Relaxed structures from a DFT study of atomic I adsorbed on Si-terminated MnP-type RhSi(011) (axes b < a < c) precovered with 8.8 I per nm²

They can include metastable forms and reference structures, such as a clean host or a free molecule. Learned potentials proposed many of the starting structures, and made any amorphous part.

A slab (I15Rh48Si48), relaxed in rev-vdW-DF2 with the first 48 atoms held:
111
Lattice="13.2151 0 0 -5.5688 11.9845 0 0 0 22.5" pbc="T T F"
Si 12.645 1.027 6
Si 5.431 1.414 6
Si 7.949 4.023 6
Si 0.735 4.41 6
Si 3.253 7.019 6
Si 9.255 7.406 6
Si -1.443 10.016 6
Si 4.559 10.403 6
Rh 10.353 0.718 6.726
Rh 1.421 2.201 6.726
Rh 5.657 3.714 6.726
Rh 9.94 5.197 6.726
Rh 0.961 6.71 6.726
Rh 5.244 8.194 6.726
Rh -3.735 9.707 6.726
Rh 0.548 11.19 6.726
Rh 3.475 0.243 6.992
Rh 7.711 1.756 6.992
Rh -1.221 3.239 6.992
Rh 3.015 4.752 6.992
Rh 7.298 6.235 6.992
Rh -1.681 7.748 6.992
Rh 2.602 9.231 6.992
Rh 6.838 10.744 6.992
Si 3.701 2.543 7.718
Si 9.702 2.93 7.718
Si -0.995 5.539 7.718
Si 5.006 5.926 7.718
Si 7.524 8.535 7.718
Si 0.31 8.922 7.718
Si 2.828 11.531 7.718
Si -4.386 11.918 7.718
Si 0.161 2.173 8.795
Si 6.162 2.559 8.795
Si 8.68 5.169 8.795
Si 1.466 5.556 8.795
Si 3.984 8.165 8.795
Si -3.23 8.552 8.795
Si -0.712 11.161 8.795
Si 5.289 11.548 8.795
Rh 6.848 0.35 9.521
Rh 11.084 1.863 9.521
Rh 2.152 3.346 9.521
Rh 6.388 4.859 9.521
Rh -2.544 6.343 9.521
Rh 1.692 7.856 9.521
Rh 5.975 9.339 9.521
Rh -3.004 10.852 9.521
Rh 3.753 5.945 9.75
Rh 4.238 1.405 9.803
Rh 8.442 2.932 9.797
Rh -0.474 4.388 9.761
Rh 8.056 7.401 9.801
Rh -0.946 8.919 9.811
Rh 3.36 10.396 9.794
Rh 7.571 11.918 9.793
Si 9.092 0.732 10.493
Si 1.962 1.085 10.479
Si 4.393 3.744 10.464
Si 10.473 4.075 10.473
Si -0.3 6.695 10.522
Si 5.778 7.063 10.478
Si 8.224 9.72 10.498
Si 1.083 10.053 10.498
Si 5.615 0.361 11.604
Si 11.614 0.749 11.588
Si 0.942 3.417 11.636
Si 6.92 3.747 11.593
Si 9.438 6.382 11.597
Si 2.225 6.722 11.625
Si 4.745 9.356 11.595
Si -2.465 9.768 11.608
Rh 2.962 4.519 12.217
Rh 3.305 0.072 12.344
Rh 7.595 1.516 12.341
Rh -1.373 3.07 12.266
Rh 7.134 6.027 12.319
Rh 2.447 9.035 12.3
Rh 6.709 10.511 12.333
Rh 0.661 1.082 12.429
Rh -1.801 7.535 12.351
Rh 4.967 2.577 12.452
Rh 9.215 4.088 12.476
Rh 0.269 5.614 12.497
Rh 4.522 7.078 12.468
Rh 8.772 8.602 12.496
Rh -0.175 10.076 12.504
Rh 4.085 11.587 12.484
Si 2.701 2.328 13.283
Si 5.046 4.903 13.331
Si -1.968 5.207 13.304
Si 6.551 8.182 13.349
Si -4.307 10.932 13.348
Si 9.792 1.924 13.352
Si 0.427 7.864 13.377
Si 1.873 11.173 13.351
I -0.444 2.083 14.596
I 3.266 7.853 14.639
I 6.255 1.988 14.68
I 8.066 5.027 14.664
I -3.111 7.957 14.689
I 5.376 10.91 14.678
I -1.327 11.068 14.687
I 2.657 2.34 15.901
I -1.727 4.998 15.932
I 9.575 1.967 16.025
I 4.822 4.976 15.988
I 0.183 7.896 16.026
I 6.671 8.01 16.012
I -4.507 11.015 16.006
I 1.984 10.991 16.006

A slab (I15Rh48Si48), relaxed in rev-vdW-DF2 with the first 48 atoms held:
111
Lattice="13.2151 0 0 -5.5688 11.9845 0 0 0 22.5" pbc="T T F"
Si 12.645 1.027 6
Si 5.431 1.414 6
Si 7.949 4.023 6
Si 0.735 4.41 6
Si 3.253 7.019 6
Si 9.255 7.406 6
Si -1.443 10.016 6
Si 4.559 10.403 6
Rh 10.353 0.718 6.726
Rh 1.421 2.201 6.726
Rh 5.657 3.714 6.726
Rh 9.94 5.197 6.726
Rh 0.961 6.71 6.726
Rh 5.244 8.194 6.726
Rh -3.735 9.707 6.726
Rh 0.548 11.19 6.726
Rh 3.475 0.243 6.992
Rh 7.711 1.756 6.992
Rh -1.221 3.239 6.992
Rh 3.015 4.752 6.992
Rh 7.298 6.235 6.992
Rh -1.681 7.748 6.992
Rh 2.602 9.231 6.992
Rh 6.838 10.744 6.992
Si 3.701 2.543 7.718
Si 9.702 2.93 7.718
Si -0.995 5.539 7.718
Si 5.006 5.926 7.718
Si 7.524 8.535 7.718
Si 0.31 8.922 7.718
Si 2.828 11.531 7.718
Si -4.386 11.918 7.718
Si 0.161 2.173 8.795
Si 6.162 2.559 8.795
Si 8.68 5.169 8.795
Si 1.466 5.556 8.795
Si 3.984 8.165 8.795
Si -3.23 8.552 8.795
Si -0.712 11.161 8.795
Si 5.289 11.548 8.795
Rh 6.848 0.35 9.521
Rh 11.084 1.863 9.521
Rh 2.152 3.346 9.521
Rh 6.388 4.859 9.521
Rh -2.544 6.343 9.521
Rh 1.692 7.856 9.521
Rh 5.975 9.339 9.521
Rh -3.004 10.852 9.521
Rh 4.232 1.403 9.804
Rh 8.445 2.935 9.807
Rh -0.468 4.393 9.799
Rh 3.755 5.92 9.789
Rh 8.053 7.398 9.818
Rh -0.948 8.923 9.81
Rh 3.366 10.402 9.776
Rh 7.573 11.922 9.809
Si 9.101 0.734 10.498
Si 1.96 1.065 10.497
Si 4.412 3.721 10.489
Si 10.476 4.064 10.507
Si -0.309 6.709 10.465
Si 5.775 7.056 10.523
Si 8.223 9.718 10.51
Si 1.076 10.08 10.467
Si 2.267 6.732 11.547
Si 5.617 0.378 11.597
Si 11.618 0.768 11.603
Si 0.92 3.35 11.585
Si 6.934 3.771 11.607
Si 9.445 6.372 11.606
Si 4.772 9.377 11.593
Si -2.471 9.74 11.601
Rh 2.467 9.083 12.213
Rh 3.316 0.032 12.334
Rh 7.589 1.533 12.342
Rh -1.377 3.041 12.349
Rh 2.904 4.522 12.312
Rh 6.724 10.525 12.347
Rh 7.135 6.051 12.369
Rh -1.795 7.511 12.375
Rh 0.706 1.093 12.5
Rh 4.954 2.6 12.493
Rh 9.228 4.098 12.51
Rh 0.27 5.576 12.459
Rh 4.505 7.109 12.526
Rh 8.778 8.594 12.514
Rh -0.156 10.08 12.51
Rh 4.077 11.601 12.5
Si 0.518 7.883 13.058
Si 5.094 4.92 13.342
Si 9.788 1.919 13.386
Si 2.744 2.19 13.363
Si -1.935 5.201 13.381
Si 6.539 8.204 13.39
Si -4.299 10.903 13.373
Si 1.869 11.194 13.368
I 3.012 7.97 14.646
I -0.485 1.953 14.695
I 6.282 1.953 14.689
I 1.53 4.826 14.657
I 8.104 5.038 14.715
I -3.081 7.98 14.728
I 5.317 10.849 14.695
I -1.32 11.021 14.687
I 2.877 1.983 16.048
I 9.573 1.976 16.026
I 4.843 4.952 15.99
I -1.637 5.198 16.044
I 6.614 7.989 16.044
I -4.538 10.923 16.04
I 1.861 10.892 16.053

A slab (I15Rh48Si48), relaxed in rev-vdW-DF2 with the first 48 atoms held:
111
Lattice="13.2151 0 0 -5.5688 11.9845 0 0 0 22.5" pbc="T T F"
Si 12.645 1.027 6
Si 5.431 1.414 6
Si 7.949 4.023 6
Si 0.735 4.41 6
Si 3.253 7.019 6
Si 9.255 7.406 6
Si -1.443 10.016 6
Si 4.559 10.403 6
Rh 10.353 0.718 6.726
Rh 1.421 2.201 6.726
Rh 5.657 3.714 6.726
Rh 9.94 5.197 6.726
Rh 0.961 6.71 6.726
Rh 5.244 8.194 6.726
Rh -3.735 9.707 6.726
Rh 0.548 11.19 6.726
Rh 3.475 0.243 6.992
Rh 7.711 1.756 6.992
Rh -1.221 3.239 6.992
Rh 3.015 4.752 6.992
Rh 7.298 6.235 6.992
Rh -1.681 7.748 6.992
Rh 2.602 9.231 6.992
Rh 6.838 10.744 6.992
Si 3.701 2.543 7.718
Si 9.702 2.93 7.718
Si -0.995 5.539 7.718
Si 5.006 5.926 7.718
Si 7.524 8.535 7.718
Si 0.31 8.922 7.718
Si 2.828 11.531 7.718
Si -4.386 11.918 7.718
Si 0.161 2.173 8.795
Si 6.162 2.559 8.795
Si 8.68 5.169 8.795
Si 1.466 5.556 8.795
Si 3.984 8.165 8.795
Si -3.23 8.552 8.795
Si -0.712 11.161 8.795
Si 5.289 11.548 8.795
Rh 6.848 0.35 9.521
Rh 11.084 1.863 9.521
Rh 2.152 3.346 9.521
Rh 6.388 4.859 9.521
Rh -2.544 6.343 9.521
Rh 1.692 7.856 9.521
Rh 5.975 9.339 9.521
Rh -3.004 10.852 9.521
Rh -0.943 8.941 9.75
Rh 4.233 1.407 9.794
Rh 8.444 2.929 9.793
Rh -0.458 4.401 9.803
Rh 3.746 5.928 9.797
Rh 8.045 7.384 9.761
Rh 3.36 10.397 9.801
Rh 7.573 11.915 9.811
Si 9.097 0.732 10.499
Si 1.956 1.065 10.498
Si 4.396 3.728 10.493
Si 10.481 4.081 10.479
Si -0.302 6.74 10.464
Si 5.777 7.072 10.473
Si 8.22 9.691 10.522
Si 1.082 10.059 10.478
Si 5.617 0.368 11.595
Si 11.623 0.78 11.608
Si 0.919 3.357 11.604
Si 6.918 3.744 11.588
Si 9.462 6.414 11.636
Si 2.224 6.743 11.593
Si 4.742 9.378 11.597
Si -2.471 9.718 11.625
Rh -1.733 7.515 12.217
Rh 3.32 0.046 12.3
Rh 7.582 1.522 12.333
Rh -1.391 3.068 12.344
Rh 2.899 4.512 12.341
Rh 7.146 6.066 12.265
Rh 2.438 9.023 12.319
Rh 9.18 4.077 12.428
Rh 6.718 10.531 12.351
Rh 0.698 1.087 12.504
Rh 4.957 2.598 12.484
Rh 0.271 5.573 12.452
Rh 4.519 7.084 12.476
Rh 8.788 8.61 12.496
Rh -0.174 10.074 12.468
Rh 4.076 11.598 12.496
Si 9.78 1.943 13.348
Si -1.996 5.324 13.283
Si 0.35 7.899 13.331
Si 6.551 8.203 13.304
Si 1.855 11.178 13.35
Si 2.746 2.185 13.351
Si 5.095 4.92 13.352
Si -4.269 10.861 13.378
I 8.074 5.078 14.595
I -1.43 10.848 14.639
I 6.248 1.92 14.678
I -0.454 2.08 14.687
I 1.559 4.984 14.68
I 3.371 8.023 14.664
I 5.409 10.953 14.689
I -2.041 5.338 15.9
I 6.793 7.994 15.932
I 2.856 2.003 16.006
I 9.581 2.027 16.006
I 4.879 4.963 16.025
I 0.126 7.972 15.988
I -4.514 10.893 16.027
I 1.976 11.005 16.013

A slab (I15Rh48Si48), relaxed in rev-vdW-DF2 with the first 48 atoms held:
111
Lattice="13.2151 0 0 -5.5688 11.9845 0 0 0 22.5" pbc="T T F"
Si 12.645 1.027 6
Si 5.431 1.414 6
Si 7.949 4.023 6
Si 0.735 4.41 6
Si 3.253 7.019 6
Si 9.255 7.406 6
Si -1.443 10.016 6
Si 4.559 10.403 6
Rh 10.353 0.718 6.726
Rh 1.421 2.201 6.726
Rh 5.657 3.714 6.726
Rh 9.94 5.197 6.726
Rh 0.961 6.71 6.726
Rh 5.244 8.194 6.726
Rh -3.735 9.707 6.726
Rh 0.548 11.19 6.726
Rh 3.475 0.243 6.992
Rh 7.711 1.756 6.992
Rh -1.221 3.239 6.992
Rh 3.015 4.752 6.992
Rh 7.298 6.235 6.992
Rh -1.681 7.748 6.992
Rh 2.602 9.231 6.992
Rh 6.838 10.744 6.992
Si 3.701 2.543 7.718
Si 9.702 2.93 7.718
Si -0.995 5.539 7.718
Si 5.006 5.926 7.718
Si 7.524 8.535 7.718
Si 0.31 8.922 7.718
Si 2.828 11.531 7.718
Si -4.386 11.918 7.718
Si 0.161 2.173 8.795
Si 6.162 2.559 8.795
Si 8.68 5.169 8.795
Si 1.466 5.556 8.795
Si 3.984 8.165 8.795
Si -3.23 8.552 8.795
Si -0.712 11.161 8.795
Si 5.289 11.548 8.795
Rh 6.848 0.35 9.521
Rh 11.084 1.863 9.521
Rh 2.152 3.346 9.521
Rh 6.388 4.859 9.521
Rh -2.544 6.343 9.521
Rh 1.692 7.856 9.521
Rh 5.975 9.339 9.521
Rh -3.004 10.852 9.521
Rh 4.223 1.406 9.789
Rh 8.452 2.942 9.776
Rh -0.461 4.401 9.807
Rh 3.752 5.926 9.818
Rh 8.056 7.397 9.808
Rh -0.951 8.918 9.799
Rh 3.359 10.391 9.81
Rh 7.571 11.919 9.804
Si 9.124 0.729 10.468
Si 1.952 1.074 10.49
Si 4.402 3.716 10.524
Si 10.482 4.068 10.498
Si -0.292 6.718 10.508
Si 5.784 7.057 10.51
Si 8.223 9.717 10.497
Si 1.083 10.037 10.465
Si 5.586 0.398 11.547
Si 11.628 0.759 11.597
Si 0.934 3.382 11.607
Si 6.928 3.785 11.593
Si 9.452 6.365 11.603
Si 2.235 6.757 11.606
Si 4.742 9.354 11.601
Si -2.482 9.736 11.585
Rh 7.633 1.571 12.212
Rh 3.314 0.045 12.312
Rh -1.371 3.034 12.342
Rh 7.148 6.038 12.346
Rh -1.794 7.523 12.35
Rh 6.714 10.511 12.334
Rh 2.917 4.526 12.369
Rh 2.436 9.028 12.375
Rh 0.707 1.093 12.493
Rh 4.985 2.587 12.528
Rh 9.239 4.092 12.5
Rh 0.264 5.602 12.51
Rh 4.531 7.087 12.515
Rh 8.776 8.592 12.501
Rh -0.189 10.084 12.46
Rh 4.075 11.597 12.51
Si 1.799 11.283 13.057
Si 2.751 2.199 13.342
Si 9.8 1.919 13.368
Si 5.12 4.893 13.391
Si -1.947 5.191 13.387
Si 0.399 7.927 13.381
Si 6.567 8.186 13.373
Si -4.303 10.902 13.364
I 6.394 1.591 14.646
I -0.44 2.025 14.69
I 8.034 4.899 14.696
I 1.59 4.977 14.716
I -3.159 7.871 14.696
I 3.401 8.059 14.729
I -1.406 10.908 14.657
I 5.418 10.937 14.688
I 2.885 1.983 15.99
I 4.895 4.869 16.044
I -1.805 5.019 16.027
I 6.684 7.977 16.04
I 0.27 8.196 16.045
I -4.548 10.934 16.05
I 9.528 1.784 16.052

A slab (I15Rh48Si48), relaxed in rev-vdW-DF2 with the first 48 atoms held:
111
Lattice="13.2151 0 0 -5.5688 11.9845 0 0 0 22.5" pbc="T T F"
Si 12.645 1.027 6
Si 5.431 1.414 6
Si 7.949 4.023 6
Si 0.735 4.41 6
Si 3.253 7.019 6
Si 9.255 7.406 6
Si -1.443 10.016 6
Si 4.559 10.403 6
Rh 10.353 0.718 6.726
Rh 1.421 2.201 6.726
Rh 5.657 3.714 6.726
Rh 9.94 5.197 6.726
Rh 0.961 6.71 6.726
Rh 5.244 8.194 6.726
Rh -3.735 9.707 6.726
Rh 0.548 11.19 6.726
Rh 3.475 0.243 6.992
Rh 7.711 1.756 6.992
Rh -1.221 3.239 6.992
Rh 3.015 4.752 6.992
Rh 7.298 6.235 6.992
Rh -1.681 7.748 6.992
Rh 2.602 9.231 6.992
Rh 6.838 10.744 6.992
Si 3.701 2.543 7.718
Si 9.702 2.93 7.718
Si -0.995 5.539 7.718
Si 5.006 5.926 7.718
Si 7.524 8.535 7.718
Si 0.31 8.922 7.718
Si 2.828 11.531 7.718
Si -4.386 11.918 7.718
Si 0.161 2.173 8.795
Si 6.162 2.559 8.795
Si 8.68 5.169 8.795
Si 1.466 5.556 8.795
Si 3.984 8.165 8.795
Si -3.23 8.552 8.795
Si -0.712 11.161 8.795
Si 5.289 11.548 8.795
Rh 6.848 0.35 9.521
Rh 11.084 1.863 9.521
Rh 2.152 3.346 9.521
Rh 6.388 4.859 9.521
Rh -2.544 6.343 9.521
Rh 1.692 7.856 9.521
Rh 5.975 9.339 9.521
Rh -3.004 10.852 9.521
Rh 4.223 1.406 9.789
Rh 8.452 2.942 9.776
Rh -0.461 4.401 9.807
Rh 3.752 5.926 9.818
Rh 8.056 7.397 9.808
Rh -0.952 8.917 9.799
Rh 3.359 10.391 9.81
Rh 7.571 11.919 9.804
Si 9.124 0.729 10.467
Si 1.952 1.074 10.49
Si 4.402 3.716 10.524
Si 10.482 4.068 10.498
Si -0.292 6.719 10.508
Si 5.784 7.057 10.51
Si 8.223 9.717 10.497
Si 1.083 10.037 10.465
Si 5.586 0.398 11.547
Si 11.628 0.759 11.597
Si 0.934 3.382 11.607
Si 6.928 3.785 11.593
Si 9.452 6.365 11.603
Si 2.235 6.757 11.606
Si 4.742 9.354 11.601
Si -2.482 9.736 11.585
Rh 7.634 1.571 12.212
Rh 3.314 0.045 12.312
Rh -1.371 3.034 12.342
Rh 7.148 6.038 12.346
Rh -1.794 7.523 12.35
Rh 6.714 10.511 12.335
Rh 2.917 4.526 12.369
Rh 2.435 9.028 12.375
Rh 0.707 1.093 12.493
Rh 4.985 2.587 12.527
Rh 9.239 4.092 12.5
Rh 0.264 5.602 12.51
Rh 4.531 7.087 12.515
Rh 8.776 8.592 12.501
Rh -0.189 10.084 12.46
Rh 4.075 11.597 12.51
Si 1.799 11.283 13.058
Si 2.751 2.199 13.342
Si 9.801 1.919 13.368
Si 5.12 4.893 13.391
Si -1.947 5.191 13.386
Si 0.399 7.927 13.381
Si 6.567 8.186 13.373
Si -4.302 10.902 13.364
I 6.394 1.591 14.646
I -0.44 2.025 14.69
I 8.034 4.899 14.695
I 1.59 4.977 14.716
I -3.159 7.871 14.696
I 3.401 8.059 14.728
I -1.406 10.909 14.657
I 5.418 10.937 14.688
I 2.885 1.983 15.99
I 4.895 4.869 16.044
I -1.805 5.019 16.027
I 6.684 7.977 16.04
I 0.27 8.197 16.045
I -4.548 10.934 16.05
I 9.528 1.784 16.052

A slab (I14Rh48Si48), relaxed in rev-vdW-DF2 with the first 48 atoms held:
110
Lattice="13.2151 0 0 -5.5688 11.9845 0 0 0 22.5" pbc="T T F"
Si 12.645 1.027 6
Si 5.431 1.414 6
Si 7.949 4.023 6
Si 0.735 4.41 6
Si 3.253 7.019 6
Si 9.255 7.406 6
Si -1.443 10.016 6
Si 4.559 10.403 6
Rh 10.353 0.718 6.726
Rh 1.421 2.201 6.726
Rh 5.657 3.714 6.726
Rh 9.94 5.197 6.726
Rh 0.961 6.71 6.726
Rh 5.244 8.194 6.726
Rh -3.735 9.707 6.726
Rh 0.548 11.19 6.726
Rh 3.475 0.243 6.992
Rh 7.711 1.756 6.992
Rh -1.221 3.239 6.992
Rh 3.015 4.752 6.992
Rh 7.298 6.235 6.992
Rh -1.681 7.748 6.992
Rh 2.602 9.231 6.992
Rh 6.838 10.744 6.992
Si 3.701 2.543 7.718
Si 9.702 2.93 7.718
Si -0.995 5.539 7.718
Si 5.006 5.926 7.718
Si 7.524 8.535 7.718
Si 0.31 8.922 7.718
Si 2.828 11.531 7.718
Si -4.386 11.918 7.718
Si 0.161 2.173 8.795
Si 6.162 2.559 8.795
Si 8.68 5.169 8.795
Si 1.466 5.556 8.795
Si 3.984 8.165 8.795
Si -3.23 8.552 8.795
Si -0.712 11.161 8.795
Si 5.289 11.548 8.795
Rh 6.848 0.35 9.521
Rh 11.084 1.863 9.521
Rh 2.152 3.346 9.521
Rh 6.388 4.859 9.521
Rh -2.544 6.343 9.521
Rh 1.692 7.856 9.521
Rh 5.975 9.339 9.521
Rh -3.004 10.852 9.521
Rh 4.22 1.403 9.79
Rh 8.454 2.948 9.777
Rh -0.463 4.399 9.812
Rh 3.749 5.909 9.776
Rh 8.053 7.4 9.825
Rh -0.951 8.929 9.813
Rh 3.372 10.4 9.804
Rh 7.577 11.925 9.809
Si 1.087 10.055 10.439
Si 9.127 0.741 10.467
Si 1.962 1.062 10.517
Si 4.413 3.715 10.515
Si 10.479 4.069 10.515
Si -0.304 6.716 10.473
Si 5.769 7.048 10.535
Si 8.217 9.721 10.518
Si 5.574 0.427 11.549
Si 11.639 0.785 11.607
Si 0.948 3.377 11.603
Si 6.946 3.82 11.603
Si 9.459 6.385 11.613
Si 2.3 6.778 11.585
Si 4.776 9.373 11.63
Si -2.491 9.761 11.608
Rh 7.639 1.602 12.214
Rh 2.946 4.568 12.329
Rh 2.464 9.092 12.297
Rh 6.733 10.55 12.345
Rh 3.32 0.056 12.377
Rh -1.354 3.054 12.36
Rh 7.162 6.066 12.386
Rh -1.786 7.533 12.382
Rh -0.188 10.094 12.444
Rh 0.723 1.119 12.521
Rh 4.986 2.605 12.536
Rh 9.26 4.113 12.53
Rh 0.276 5.591 12.465
Rh 4.552 7.13 12.514
Rh 8.774 8.603 12.529
Rh 4.079 11.626 12.512
Si 1.803 11.326 13.012
Si 0.495 7.908 13.103
Si 9.82 1.933 13.384
Si 2.765 2.219 13.374
Si 5.131 4.916 13.359
Si -1.923 5.214 13.396
Si 6.53 8.217 13.412
Si -4.296 10.918 13.388
I 6.416 1.665 14.652
I -0.474 1.982 14.712
I 1.595 4.947 14.666
I 8.069 4.963 14.73
I -3.107 7.927 14.73
I 5.289 10.81 14.699
I -1.262 10.892 14.745
I 2.246 8.498 15.03
I 2.911 1.979 16.026
I 4.848 4.932 15.98
I -4.524 10.918 16.047
I 9.547 1.846 16.061
I -1.646 5.165 16.053
I 6.596 7.976 16.052
